Simulation summary

an As dangling bond (backed by two Ga) near the interface of Al2O3 on As-terminated GaAs(001), 0.7 Å into the GaAs from interface 1, the upper As-terminated (001) face of GaAs against Al2O3, total charge +1, reaction: As-H + H in a bond of the channel → bare As + H2 by HISS (remark: one path at one site in one model; the bonds that change differ from those named; an end point may not be fully relaxed; not checked against measurements) → final-state energy relative to the isolated neutral dangling bond, gas-phase H2 and a hole at the GaAs VBM -1.11 eV